DFT results

Calculations on interstitial H next to interstitial O in β-Si3N4 [P63/m] (net spin 1 μB at charge 0 and 0 μB at charge -1, in a metastable form at charge -1) with r2SCAN meta-GGA (remark: one charge is never the lowest (negative U); this method missed its lab check) yield a transition level above valence band (0/-1) of 0.81 eV and a transition level below conduction band (0/-1) of 4.18 eV.

With r2SCAN+rVV10, we obtain for the Ru_Sb defect in rhombohedral Sb₂Te₃ a Bader charge of the Ru atom (defect charge -1) of 0.06 e.

Calculations on the gas-phase reaction Pt(CH3)3Cp → Pt(CH3)2Cp + CH3 with a collision-limit estimate on PBE0-D3(BJ) with Lindemann falloff (remark: not checked against measurements) yield a log10 of an upper bound on the rate constant in s⁻¹ (300 °C, in 100 Pa of N2) of -0.8.

Calculations on an O atom (bonded to 1 In, 1 Ga and 1 Zn; to 2 In, 1 Ga and 1 Zn without the defect; 3.47 Å from the defect) at interstitial H (charge -1; as a hydroxyl; nearest metals Zn at 2.4 Å, Zn at 2.7 Å, In at 2.7 Å, In at 2.7 Å and In at 2.8 Å) in amorphous oxide with a metal composition of In:Ga:Zn = 1:3:6 with LAK on r2SCAN geometries (remark: such values missed their lab check; a learned potential made the glass; metals trap two of the electrons, and in HSE06 such forms are almost never as stable as charge +1; includes a lasting rearrangement of the glass) yield a quadrupole coupling C_Q of ¹⁷O of 4.08 MHz.

With LAK on r2SCAN geometries, we obtain for an In atom (bonded to 5 O; to 6 O without the defect; 3.60 Å from the defect) at an O vacancy (charge +2; the missing O was bonded to 2 In and 2 Zn; nearest metals Zn at 2.2 Å, In at 2.4 Å, In at 2.4 Å, Ga at 3.0 Å and Zn at 3.5 Å) in InGaZnO₄ in the amorphous state (remark: such values missed their lab check, which had only other elements; a learned potential made the glass; includes a lasting rearrangement of the glass) a quadrupole coupling C_Q of ¹¹⁵In of 236 MHz.

Calculations on Ba-doped polar orthorhombic HfO₂ (Pca2₁) with Ba on 3.12% of cation sites and charge-compensating vacancies on 1.56% of O sites ((001) film, 0% biaxial strain, Hf₃₁BaO₆₃ SQS cell, homogeneous polarization switching via Pbcm with O crossing the cation planes) with r2SCAN+rVV10 (remark: this method missed its lab check; real films switch at far lower fields) yield an intrinsic coercive field from the path's steepest slope (forward) of 20.0 MV/cm and an intrinsic coercive field from the path's steepest slope (backward) of 18.4 MV/cm.

With rev-vdW-DF2, we obtain for Ru2/Si₀.₅Ge₀.₅(100)-(2×1):H (one H per surface dimer atom) (energetically lowest form found, including reactive binding to the surface) (remark: the same calculation in r2SCAN+rVV10 missed its lab check; an atom lies within the surface; it reacts with the surface, and a lower structure may well be missing) a binding energy per atom against isolated adatoms (positive if bound) of 0.71 eV, an energy per atom relative to the bulk metal of 2.06 eV and a binding energy per atom against free atoms (positive if bound) of 5.10 eV.

Calculations on a Zn atom (bonded to 5 O at 1.95 to 2.28 Å) in amorphous Ga-Zn oxide (Ga:Zn = 1:5) (defect-free, quenched sample 1) with LAK on r2SCAN geometries (remark: such values missed their lab check; a learned potential made the glass) yield a quadrupole coupling C_Q of ⁶⁷Zn of -26.7 MHz.